Calculated properties

When an O atom (bonded to 2 In, 1 Ga and 1 Zn at 1.91 to 2.16 Å) in reduced-density amorphous InGaZnO₄ (ρ = 5.24 g cm⁻³) (non-defective cell, melt-quench realization 6) is calculated with r²SCAN (remark: such values missed their lab check; a learned potential made the glass), the quadrupole coupling C_Q of ¹⁷O is -2.09 MHz and the field-gradient asymmetry η is 0.31.